## CsInSe2 in C2/c
r2SCAN+rVV10 results
electron density-of-states effective mass: 0.25 mₑ
effective density of states for electrons at T = 300 K: 3.2e+18 cm^-3
ΔE to next CB: 0.52 eV
m$_{h}$: 1.4 mₑ
density of states effective mass of holes: 6.0 mₑ
effective density of states in the valence band at 300 K: 3.6e+20 cm^-3

## Ti4CO5 in C2/m
r2SCAN+U results
real permittivity ε′ at 633 nm: 1.6
ε″(633 nm): 4.1

## Ba3InCmS6 in R-3c
r2SCAN+rVV10 results
in-plane electron effective mass m*$_{ab}$: 1.1 mₑ
electron effective mass along the c axis: 0.56 mₑ

## NbPdGe in Pnma
r2SCAN results
formation enthalpy: -0.5 eV per atom